When the (001) surface of Ti2Pd3 (space group Cmcm) (6.9 Å film) is calculated with r²SCAN, the vacuum work function is 4.32 eV.

When the (100) surface of TaV (space group P21/m) (8.3 Å film) is calculated with GGA-PBE, the vacuum work function is 3.74 eV.

We ran GGA-PBEsol on the (111) L12 trinickel silicide surface (10.1 Å film) and found that its vacuum work function is 5.10 eV.

We ran RPBE on the (100) MnP-type nickel monosilicide surface (space group No. 62) (7.7 Å film) and found that its vacuum work function is 4.59 eV. As measured, NiSi (Pnma) has a work function of 4.84 eV (approximate value).

When the (110) tetragonal FeCo2Ni2 surface (space group No. 139) (7.0 Å film) is calculated with GGA-PBE, the vacuum work function is 4.61 eV.

When the (001) beta-molybdenum digermanide surface (space group No. 139) (12.3 Å film) is calculated with GGA-PBEsol, the vacuum work function is 4.44 eV.

We ran GGA-PBEsol on a film with its surfaces parallel to the (110) planes of elemental lithium (about 7 Å thick) and found that its vacuum work function is 3.37 eV.

We ran WC on the (001) surface of SrPtSi (space group P213) (12.9 Å film) and found that its vacuum work function is 2.99 eV.

We ran LDA on a film with its surfaces parallel to the (11-20) planes of HfZr (about 8 Å thick, with Mg for the outermost Hf) and found that its vacuum work function is 3.46 eV.

When the (10-10) 211 MAX phase Nb2AlC surface (13.5 Å film) is calculated with GGA-PBEsol, the vacuum work function is 4.08 eV.

We ran LDA on a sheet of TaSTe (space group R3m) (3 layers) (remark: doubtful) and found that its vacuum work function is 4.46 eV.

When the (110) orthorhombic CrCoCu surface (space group No. 44) (10.1 Å film) is calculated with LDA (remark: doubtful), the vacuum work function is 5.38 eV.

We ran GGA-PBEsol on the (0001) surface of Pt2Si3 (space group P63/mmc) (18.0 Å film) and found that its vacuum work function is 4.32 eV.

When the (110) surface of TiMoN (space group I41md) (7.4 Å film) is calculated with GGA-PBEsol, the vacuum work function is 3.56 eV.

When the (110) surface of CoCu2 (space group I4/mmm) (8.7 Å film) is calculated with revPBE, the vacuum work function is 4.24 eV.

When the (101) tetragonal copper monoxide surface (space group No. 131) (5.1 Å film) is calculated with GGA-PBE, the vacuum work function is 5.56 eV. Experimentally, CuO (C2/c) has a work function of 5.34 eV (photoelectric threshold of semiconductor, surface possibly not fully clean).